[DFT (r2SCAN)] 3C-SiC (space group F-43m), +2% uniaxial strain along [110], other dimensions held: reciprocal of the direction-averaged inverse hole effective mass = 0.474 mₑ, strain-induced change in total energy = 6.001 meV/atom, uniaxial tensile stress (negative in compression) = 10.06 GPa [experimental value: unstrained SiC (3C, F-43m): hole mass = 0.45 m_e]
[DFT (r2SCAN)] ordered Cd₀.₅Zn₀.₅Te (space group P4̄m2, tetragonal): reciprocal of the direction-averaged inverse hole effective mass = 0.217 mₑ
[AM05] GeSi3 (space group P3m1), -0.8% biaxial strain in the (0001) plane: reciprocal of the direction-averaged inverse hole effective mass = 0.208 mₑ, strain-induced change in total energy = 1.800 meV/atom, average of the two in-plane principal stresses (tension taken as positive) = -1.754 GPa
[PBE+D3(BJ)] CaAl2Si2-type BaMg2As2 (space group P-3m1): reciprocal of the direction-averaged inverse hole effective mass = 0.267 mₑ
[TPSS] Ga1 N3 Sc2 (space group I4/mmm, tetragonal), on the lattice of Sc2AlN3: reciprocal of the direction-averaged inverse hole effective mass = 0.348 mₑ
[DFT (LDA)] ordered GaAs₀.₇₅P₀.₂₅ (space group P4̄3m, cubic): reciprocal of the direction-averaged inverse hole effective mass = 0.106 mₑ, formation energy referenced to the F4̄3m phases of GaAs and GaP = 4.877 meV/atom
[DFT-PBE] ordered Ge₀.₅Si₀.₅C (space group P4̄m2, tetragonal): reciprocal of the direction-averaged inverse hole effective mass = 0.413 mₑ
[DFT (r2SCAN)] SnSiO4 (space group I-4), -1.2% uniaxial strain along [001] (remark: doubtful): reciprocal of the direction-averaged inverse hole effective mass = 4.530 mₑ
[PBEsol+D3(BJ)] rhombohedral NaN₃, at 7.5 GPa: reciprocal of the direction-averaged inverse hole effective mass = 1.802 mₑ
[DFT-PBEsol] ScAlN2 (space group R3m), -0.5% uniaxial strain along [1-100] (remark: doubtful): reciprocal of the direction-averaged inverse hole effective mass = 2.186 mₑ
[WC] delafossite CuScO₂ (space group R3̄m, rhombohedral) (remark: doubtful): reciprocal of the direction-averaged inverse hole effective mass = 0.902 mₑ
[PBEsol+D3] GaAlN2 (space group P3m1), +1% biaxial strain in the (11-20) plane: reciprocal of the direction-averaged inverse hole effective mass = 0.560 mₑ
[DFT (LDA)] Ag1 Al1 O2 (space group P6₃/mmc, hexagonal): reciprocal of the direction-averaged inverse hole effective mass = 3.446 mₑ
[DFT-PBE] KTaO3 (space group Pm-3m), at 5 GPa (remark: doubtful): reciprocal of the direction-averaged inverse hole effective mass = 1.393 mₑ
[optB88-vdW] cubic AlSb, +0.75% uniaxial strain along [111]: reciprocal of the direction-averaged inverse hole effective mass = 0.162 mₑ, strain-induced change in total energy = 0.459 meV/atom, uniaxial tensile stress (negative in compression) = 0.663 GPa [experimental value: unstrained AlSb (F-43m): hole mass = 0.4 m_e (mean value)]
[AM05] C2 Hf1 Sn1 (space group P4̄m2, tetragonal): reciprocal of the direction-averaged inverse hole effective mass = 0.559 mₑ
[DFT-PBEsol] zinc-blende ZnS (space group F-43m), +0.8% biaxial strain in the (001) plane: reciprocal of the direction-averaged inverse hole effective mass = 0.352 mₑ, Voigt–Reuss–Hill shear modulus = 34.53 GPa, aggregate Young's modulus Y (VRH) = 90.23 GPa, strain-induced change in total energy = 0.425 meV/atom, VRH Poisson's ratio = 0.307 [experimental value: unstrained ZnS (sphalerite, F-43m): shear modulus = 31.5 GPa (298 K, isotropic average), Poisson's ratio = 0.29 (CVD material); unstrained ZnS (zincblende, F-43m): hole mass = 0.59 m_e (300 K), Young's modulus = 75 GPa]
[DFT-PBEsol] O4 Ta1 Tl3 (space group I4̄3m, cubic): reciprocal of the direction-averaged inverse hole effective mass = 1.408 mₑ
[mBJ] ZnSiN2 (space group R-3m), -1.6% biaxial strain in the (0001) plane: reciprocal of the direction-averaged inverse hole effective mass = 0.727 mₑ
[DFT-PBEsol] sphalerite-type CdTe, +3.6% biaxial strain in the (001) plane, other dimensions held: reciprocal of the direction-averaged inverse hole effective mass = 0.093 mₑ, strain-induced change in total energy = 22.36 meV/atom, average of the two in-plane principal stresses (tension taken as positive) = 2.719 GPa [experimental value: unstrained CdTe (F-43m): hole mass = 0.72 m_e]
[DFT-PBEsol] Al1 Ga2 Sb3 (space group I4̄m2, tetragonal): reciprocal of the direction-averaged inverse hole effective mass = 0.066 mₑ
[WC] Br1 K1 O3 (space group R3m, rhombohedral), +3.6% biaxial strain in the (0001) plane: reciprocal of the direction-averaged inverse hole effective mass = 2.781 mₑ
[DFT-PBEsol] GaAlP2 (space group P-4m2): reciprocal of the direction-averaged inverse hole effective mass = 0.269 mₑ, Voigt–Reuss–Hill shear modulus = 49.18 GPa, aggregate Young's modulus Y (VRH) = 124.0 GPa, c11 = 161.7 GPa, c12 = 34.19 GPa
[DFT-PBEsol] Cd1 Ga1 In1 Te4 (space group I4̄, tetragonal): reciprocal of the direction-averaged inverse hole effective mass = 0.174 mₑ, Voigt–Reuss–Hill shear modulus = 16.48 GPa, aggregate Young's modulus Y (VRH) = 41.65 GPa, c11 = 43.20 GPa, c12 = 23.41 GPa, c13 = 22.04 GPa